compound	symmetry	case	theory	remark	result
NaKInGaF6	F-43m	-	PET-MAD-S 1.6 (machine-learned potential)	-	V/N 14.4 Å³ per atom
Ta3Sb	Pm-3n	-	DFT-HSE06	-	ΔEf -0.24 eV/atom
LuSc3O6	R3	-	r²SCAN+D3(BJ)-ATM	-	ΔEf -3.87 eV/atom
InBi intermetallic	P4/nmm	-	r²SCAN+D3(BJ)	-	lowest q = 0 optical phonon frequency ν_opt (minus sign if imaginary) 42.35 cm⁻¹
hafnium gallium antimonide (Hf2GaSb3)	P-4m2	-	DFT-r2SCAN	doubtful	bare c-axis plasma frequency ωp,c 2.109 eV; ρλ product along [001] 76.14 10⁻¹⁶ Ω m²
Hf2V3Pt intermetallic	R-3m	-	DFT (LDA)	-	calculated E_gap 0.00 eV
infinite-layer CaCuO2	-	+1% equibiaxial strain in (100)	PET-OMAD-S (machine-learned potential)	-	V/N 11.6 Å³ per atom
tantalum sulfide (Ta2S5)	C2/c	-	DFT-PBEsol	without LO-TO splitting	highest-frequency Γ mode without LO–TO splitting 455 cm⁻¹